| compound | space group | case | functional | λ<sub>e</sub>-ph | mean free path of electrons at 300 K [nm] |
|---|---|---|---|---|---|
| AgTaNbMo<sub>3</sub> | Cmm2 | - | r2SCAN meta-GGA | 1.254 | 4.641 |
| PtAuCuZn | Pmmm | - | r2SCAN meta-GGA | 0.164 | 29.77 |
| HfZr<sub>3</sub>C<sub>2</sub>N<sub>2</sub> | Pmmm | on the lattice of HfTi3C2N2 | r2SCAN meta-GGA | 0.385 | 15.07 |
| MgTiNiCu | F-43m | - | r2SCAN meta-GGA | 0.442 | 3.730 |